Calculated properties

formula	symmetry	functional	photon energy at which the direct absorption coefficient reaches 1 μm⁻¹ [eV]	computed absorption onset energy minus bandgap [eV]	photon energy at which the direct absorption coefficient reaches 10 μm⁻¹ [eV]	direct absorption coefficient at 589 nm [per μm]	ideal solar cell efficiency for a 0.5 μm thick absorber with direct absorption only [%]
CsN$_{3}$O$_{4}$	Pca2$_{1}$, no. 29	r2SCAN shifted to the HSE06 gap	4.60	0.00	4.63	0.00	0.0
Cl$_{2}$H$_{8}$MnN$_{4}$	C2/m, no. 12	r2SCAN+rVV10 shifted to the HSE06 gap	5.09	0.14	6.50	0.00	0.0